compound  space group  system  theory  result  measured
TaFeB₃  Cmcm  -  r2SCAN  net magnetization 0.00 μB per atom  -
IrAgPb  Pnma  -  r2SCAN  formation energy 0.37 eV atom⁻¹  -
LaCrO₃  R3̄  -  PBE  net magnetization 0.00 μB per atom  -
NaCoPO₄  Pc  -  PBE  calculated E_g^dir 1.31 eV  -
La₂CdO₂Se₂  P4₂/nmc  -  HSE06  calculated bandgap 3.10 eV  band gap 3.3 eV (tetragonal, approximate)
CrClF2  P42/mnm  element: Cr  r2SCAN+U+V  mean r2SCAN linear-response U 5.09 eV; mean extended Hubbard parameter V for metal–ligand pairs (r2SCAN, linear response) 0.63 eV  -
Na₆MnO₄  P6₃mc  -  r2SCAN  density 2.89 g/cm^3; energy above the convex hull of competing phases 34 meV/atom; atomisation energy per atom 3.39 eV atom⁻¹  -
κ-Co₃AlC  -  -  r2SCAN  formation energy -0.10 eV atom⁻¹  -
UIr2As2  P4/nmm  -  PBE  formation energy -0.40 eV atom⁻¹  -
Cu₃ScS₃  R3̄  -  r2SCAN+rVV10  volume 16.0 Å3/atom  -
Li2Sr2MnN4  Cc  -  r2SCAN  volume 14.1 Å3/atom  -
MoOs2B  P-6m2  (10-11) surface  r2SCAN  surface energy 3.20 J m⁻²  -